{"formula": "gallium monoarsenide", "sg": "F-43m", "case": "biaxial tension, εxx = εyy, σzz = 0, z ⊥ (111)", "xc": "r²SCAN", "interatomic distance of the most elongated Ga-As neighbor pair at 0% applied biaxial strain [Å]": 2.455, "interatomic distance of the most elongated Ga-As neighbor pair at 0.8% applied biaxial strain [Å]": 2.469, "interatomic distance of the most elongated Ga-As neighbor pair at 2% applied biaxial strain [Å]": 2.489, "interatomic distance of the most elongated Ga-As neighbor pair at 4% applied biaxial strain [Å]": 2.526, "interatomic distance of the most elongated Ga-As neighbor pair at 6% applied biaxial strain [Å]": 2.563, "interatomic distance of the most elongated Ga-As neighbor pair at 8% applied biaxial strain [Å]": 2.601}